When an O atom (bonded to 4 In; 2.63 Å from the defect) at an O vacancy holding two H (charge +2; as one H on metal and a hydroxyl; the missing O was bonded to 4 In; nearest metals In at 2.0 Å, In at 2.3 Å, In at 2.4 Å, In at 3.0 Å and In at 3.7 Å) in non-crystalline In2O3 is calculated with DFT-r2SCAN (remark: not checked against measurements; a learned potential made the glass; without the cell's charged background, about 0.2 eV higher per unit of positive charge; with the core hole its sign may differ), the O 1s XPS binding energy shift (initial-state approximation) referenced to the mean of all O sites in the defect-free film is 0.48 eV and the O 1s binding energy shift without final-state effects, relative to the same atom in the absence of the defect is -0.04 eV.